NbAlCa<sub>2</sub>O<sub>6</sub> in #14; r2SCAN with independent particles and HSE06's gap, at 589 nm; double refraction at 589 nm (if that is longer than the direct-gap wavelength): 0.012; index of refraction at λ = 589 nm (if hν is below the direct bandgap): 2.08
orthorhombic germanium monosulfide; r2SCAN's bands fitted to HSE06's (with spin-orbit coupling); E<sub>CBM</sub> − E<sub>VBM</sub> of the bands used (HSE06+SOC): 1.68 eV